Calculated properties

ordered Si0.5Ge0.25Sn0.25(11-20) surface [#160], H-passivated thin film, t = 6.1 Å; DFT-PBEsol; electron affinity (EA) 3.29 eV
manganese aluminum germanide, slab cut parallel to the (001) plane, with a thickness of about 12 Å; DFT-PBEsol; average DOS within approximately ±0.2 eV of the Fermi level 0.517 states/eV per atom; spin polarization P close to the Fermi level -8.05 %; largest single-site spin moment (m_max) 1.970 Bohr magnetons